| crystal | case | method | remark | shortest Hf–O bond [Å] | longest Hf–O bond [Å] | substrate–adsorbate bond distance d(Hf–Cl) [Å] |
|---|---|---|---|---|---|---|
| hydroxylated monoclinic HfO2(-111), with 2.3 terminal OH and 2.3 bridging OH per nm² | surface Hf atom (bonded to 6 O, and to Cl of the adsorbate; 1.5 Å below the adsorbate-free surface's top heavy atom; one of 2 alike) beside reacted SiCl2 (split into ClSi (on Hf and O) and Cl (on Hf)), coverage 0.76 per nm² | r²SCAN+rVV10 | other products may be lower | 2.10 | 2.23 | 2.48 |